Simulation summary

| formula | system | theory | entropy at 298 K and 1 bar relative to the separated reactants [J/(mol K)] | Ir-O distance (additional bond between the two reactants) [Å] | Ir-O Mayer bond order (additional bond between the two reactants) | total Hirshfeld charge on the first reactant's atoms [e] | net spin population on the first reactant's atoms |
|---|---|---|---|---|---|---|---|
| the reactant complex of the gas-phase abstraction Ir(MeCp)(cod) + OH → Ir(cyclo[C(CH2)CHCHCHCH])(cod) + H2O | doublet; cod: 1,5-cyclooctadiene | ωB97X-D3(BJ) | -138.5 | 2.14 | 0.70 | 0.29 | 0.83 |